Computed values

G0W0 with spin-orbit coupling gives In2GeS (space group I-42d) a calculated band gap of 0.53 eV.
r2SCAN+rVV10 gives the potassium copper niobium sulfide K2CuNbS4 (space group Fddd) a κ_L along the highest-κ direction at room temperature (r2SCAN, BTE) of 1.62 W/(m·K).
Meep, on r2SCAN predicts that hexagonal dicobalt germanide (space group P63/mmc) has an extinction ratio of the wire-grid polariser at a wavelength of 365 nm of 25.2 dB and a pass-axis transmittance of the wire grid at 365 nm of 65 %.
HSE06, on the structure from r2SCANh, of the electrons alone, at long wavelengths predicts that the lanthanum molybdenum oxide LaMoO4 (space group P21/c) has a n_HSE06 of 2.316 and an optical birefringence from the HSE06 hybrid functional of 0.325.
r2SCAN meta-GGA gives NaLiZnSe2 (space group P3m1) an average volume per atom of 20.9 Å^3/atom.
r2SCAN meta-GGA gives MnCo3Ga4 intermetallic (space group Cm) a bulk modulus of 138 GPa.
r2SCAN+rVV10 predicts that the silver magnesium selenide AgMg3Se4 (space group I-42m) has an a* minus b* in the CIE L*a*b* colour space of 12.5.
r2SCAN, for the best-conducting or the mean polarisation gives the titanium telluride Ti2Te (space group C2/m) (remark: above a zero of ε1 at 0.76 eV that is too damped to count) a lowest plasmon excitation energy (polarization-averaged or polarized along the best-conducting direction) of 17.86 eV.